| compound | symmetry | system | theory | electron affinity χ [eV] |
|---|---|---|---|---|
| Mg$_4$NiO$_5$ | C2/m, No. 12 | (1 0 0) face, 17.1 Å thick film | r2SCAN | 4.35 |